Calculated properties

Q: What does r2SCAN+rVV10 give for a rearranged form of bare monoclinic ZrO2(001), after adsorbing 8.4 HCl per nm² (1.07 nm² cell) (remark: a rebuilt layer, which a real surface needn't reach; from a provisional projection)?
A: The initial mean ICOHP of intact O–Zr backbonds, surface O later bonded to 1 added H is -5.83 eV and the ICOHP_avg,after of retained O–Zr back bonds for surface O coordinated by 1 added H is -4.14 eV.